Computed values

Calculations on thermal ALD of Ru on Ru(10-15) from Ru(2,3-dimethylbutadiene)(CO)3, followed by O2 (doses: 10 Pa for 2 s then 100 Pa for 10 s, with 5 s purges, dmbd: 2,3-dimethylbutadiene) with a mean-field microkinetic model on RPBE//rev-vdW-DF2 (worse than guessing on published processes) (remark: this model missed its lab check; every site acts as a step edge in the model; the precursor already loosens a ligand as it lands; the model has no sink for the precursor's carbon, so any that stays limits growth; no sign that the precursor is stable; saturation is unsure, as dense layers rebuild the surface; near this end, growth that counts as self-limited may still rise with the dose; near this end, etching may be this functional's error) yield an upper bound of the ALD temperature window, 50–400 °C scan of 275 °C.

Calculations on Rh-on-Rh(100) thermal ALD with bis(ethylene)(cyclopentadienyl)rhodium dosed before O3 in each cycle (doses: 10 Pa for 2 s then 100 Pa for 10 s, with 5 s purges) with a mean-field microkinetic model on r2SCAN+rVV10//rev-vdW-DF2 (worse than guessing on published processes) (remark: this model missed its lab check; the precursor already loosens a ligand as it lands; the model has no sink for the precursor's carbon, so any that stays limits growth; no sign that the precursor is stable; saturation is unsure, as dense layers rebuild the surface) yield an upper bound of the ALD temperature window, 50–400 °C scan of 400 °C.